With r2SCAN+rVV10, we obtain for monoclinic Na$_2$Mn$_2$S$_3$ (sodium manganese sulfide) in C2/c, monoclinic a largest atomic moment of 4.05 μB, a magnetisation of 0.00 T and a lead of parallel spins over the best other order of -224 meV per magnetic atom.
Calculations on BaLa8CoSi6O26 in P3 with r2SCAN yield a largest atomic moment of 2.64 μB, a magnetisation of 0.00 T and a lead of parallel spins over the best other order of -1 meV per magnetic atom.